r2SCAN meta-GGA gives interstitial H next to interstitial N in wurtzite AlN in P63mc (in its lowest form at each charge) (remark: not checked against measurements) a charge-state -2 relaxation volume, Fermi level pinned to the valence band edge of 13.1 Å³, a trace of the relaxation volume tensor for q = -2, EF at the CBM of -0.4 Å³, a strain derivative of the defect formation energy, dE_f/dε, for biaxial tension in the (001) plane, q = -2, EF at the VBM of -478 meV/%, a strain derivative of the defect formation energy for uniaxial stress along [100] (tensile strain positive), charge state -2, EF at the VBM, minimum over defect orientations of -170 meV/% and an upper limit over orientations of the formation energy vs. tensile strain slope, uniaxial stress along [100], charge -2, Fermi energy at the valence band edge of -170 meV/%.

DD-r2SCAN predicts that a Cr_Ti center in anatase TiO₂ in I4₁/amd (global-minimum configuration found for each charge state) (remark: not checked against measurements) has a charge-state +1 relaxation volume, Fermi level pinned to the valence band edge of -1.3 Å³ and a trace of the relaxation volume tensor for q = +1, EF at the CBM of -1.6 Å³.

r2SCAN meta-GGA gives a Va_O center in HfZrO₄ in Pc (ordered alloy, lowest-energy configuration for each charge state) (remark: not checked against measurements) a charge-state +2 relaxation volume, Fermi level pinned to the valence band edge of 1.2 Å³, a trace of the relaxation volume tensor for q = +2, EF at the CBM of 5.3 Å³, a strain derivative of the defect formation energy, dE_f/dε, for biaxial tension in the (001) plane, q = +2, EF at the VBM of 16 meV/% and a linear coefficient of E_f(ε) for uniaxial stress in the [100] direction, ε > 0 in tension, charge state +2, εF at the VBM of -14 meV/%.

HSE06 hybrid DFT gives the Hᵢ–F_O complex in wurtzite BeO (global-minimum configuration found for each charge state) (remark: not checked against measurements) a charge-state -2 relaxation volume, Fermi level pinned to the valence band edge of 15.3 Å³, a trace of the relaxation volume tensor for q = -2, EF at the CBM of -0.7 Å³, a strain derivative of the defect formation energy, dE_f/dε, for biaxial tension in the (001) plane, q = -2, EF at the VBM of -275 meV/%, a strain derivative of the defect formation energy for uniaxial stress along [100] (tensile strain positive), charge state -2, EF at the VBM, minimum over defect orientations of -107 meV/% and an upper limit over orientations of the formation energy vs. tensile strain slope, uniaxial stress along [100], charge -2, Fermi energy at the valence band edge of -96 meV/%.

DD-r2SCAN predicts that the Niᵢ–B_Si complex in diamond cubic Si in Fd3̄m (global-minimum configuration found for each charge state) has a charge-state -1 relaxation volume, Fermi level pinned to the valence band edge of -14.8 Å³, a trace of the relaxation volume tensor for q = -1, EF at the CBM of -12.0 Å³, a strain derivative of the defect formation energy, dE_f/dε, for biaxial tension in the (001) plane, q = -1, EF at the VBM of 115 meV/%, a strain derivative of the defect formation energy for uniaxial stress along [110] (tensile strain positive), charge state -1, EF at the VBM, minimum over defect orientations of 51 meV/% and an upper limit over orientations of the formation energy vs. tensile strain slope, uniaxial stress along [110], charge -1, Fermi energy at the valence band edge of 57 meV/%.

DD-r2SCAN predicts that a Nᵢ center in beta-Ga₂O₃ (global-minimum configuration found for each charge state) (remark: not checked against measurements) has a charge-state -1 relaxation volume, Fermi level pinned to the valence band edge of 8.8 Å³, a trace of the relaxation volume tensor for q = -1, EF at the CBM of 1.6 Å³, a strain derivative of the defect formation energy, dE_f/dε, for biaxial tension in the (001) plane, q = -1, EF at the VBM of -82 meV/% and a linear coefficient of E_f(ε) for uniaxial stress in the [100] direction, ε > 0 in tension, charge state -1, εF at the VBM of 11 meV/%.

RPBE gives an In_Ir center in fcc Ir in Fm3̄m (remark: the same calculation in PBEsol missed its lab check) an Ω_rel of 5.2 Å³, a rate of change of formation energy with (111) in-plane biaxial tensile strain of -160 meV/% and a formation energy change per unit tensile strain under [100] uniaxial stress of -48 meV/%.

HSE06 hybrid DFT predicts that the Hᵢ–N_O complex in o-HfO₂ in Pca2₁ (global-minimum configuration found for each charge state) (remark: not checked against measurements) has a charge-state +2 relaxation volume, Fermi level pinned to the valence band edge of 6.9 Å³, a trace of the relaxation volume tensor for q = +2, EF at the CBM of 9.7 Å³, a strain derivative of the defect formation energy, dE_f/dε, for biaxial tension in the (001) plane, q = +2, EF at the VBM of -105 meV/% and a linear coefficient of E_f(ε) for uniaxial stress in the [100] direction, ε > 0 in tension, charge state +2, εF at the VBM of -30 meV/%.

HSE06 hybrid DFT predicts that a vanadium substitutional in C in Fd3̄m (global-minimum configuration found for each charge state) has a charge-state -1 relaxation volume, Fermi level pinned to the valence band edge of 11.3 Å³, a trace of the relaxation volume tensor for q = -1, EF at the CBM of 10.4 Å³, a strain derivative of the defect formation energy, dE_f/dε, for biaxial tension in the (001) plane, q = -1, EF at the VBM of -583 meV/% and a linear coefficient of E_f(ε) for uniaxial stress in the [110] direction, ε > 0 in tension, charge state -1, εF at the VBM of -289 meV/%.

r2SCAN meta-GGA gives the Hᵢ–Si_La complex in hexagonal La₂O₃ in P3̄m1 (global-minimum configuration found for each charge state) (remark: not checked against measurements) a relaxation volume in charge state 0 of -1.4 Å³, a strain derivative of the formation energy in charge state 0 under tensile biaxial strain in the (001) plane of 196 meV/%, a lowest slope of formation energy vs. tensile strain among defect orientations, uniaxial stress along [100], charge 0 of 16 meV/% and a maximum ∂E_form/∂ε over orientations, uniaxial tension along [100] with lateral relaxation, charge state 0 of 48 meV/%.

r2SCAN meta-GGA predicts that O migration by the interstitial mechanism in Ni2Al3 in P-3m1 (at the highest saddle for diffusion in three dimensions, O next to 3 Al and 2 Ni) (remark: rough, from a coarse k-mesh) has an Ω_rel of 14.4 Å³.

DD-r2SCAN gives the Hᵢ–As_B complex in cubic BAs (global-minimum configuration found for each charge state) (remark: not checked against measurements) a relaxation volume in charge state 0 of 20.3 Å³, a strain derivative of the formation energy in charge state 0 under tensile biaxial strain in the (001) plane of -282 meV/%, a lowest slope of formation energy vs. tensile strain among defect orientations, uniaxial stress along [110], charge 0 of -153 meV/% and a maximum ∂E_form/∂ε over orientations, uniaxial tension along [110] with lateral relaxation, charge state 0 of -124 meV/%.

DFT (PBEsol) predicts that Nb on Rh's site next to a vacancy of Rh in Rh in Fm-3m (in the lowest form on its migration path) (remark: a rival form or path lies close; this method missed its lab check) has an Ω_rel of -1.6 Å³.

DFT (PBEsol) gives a Cuᵢ center in rhombohedral LaAlO₃ in R3̄c (in the lowest-energy configuration along its migration path) (remark: rough, as the host's stress is far from linear; a rival form or path lies close; not checked against measurements) a charge-state +1 relaxation volume, Fermi level pinned to the valence band edge of 15.1 Å³ and a trace of the relaxation volume tensor for q = +1, EF at the CBM of 13.9 Å³.

RPBE gives a Li_Ni center in MnP-type NiSi in Pnma (remark: not checked against measurements) an Ω_rel of 2.9 Å³, a rate of change of formation energy with (001) in-plane biaxial tensile strain of -34 meV/% and a formation energy change per unit tensile strain under [100] uniaxial stress of -11 meV/%.

HSE06 hybrid DFT gives interstitial B in wurtzite GaN in P63mc (in the lowest form on its migration path) (remark: a rival form or path lies close; not checked against measurements) a charge-state +1 relaxation volume, Fermi level pinned to the valence band edge of 14.0 Å³ and a trace of the relaxation volume tensor for q = +1, EF at the CBM of 20.1 Å³.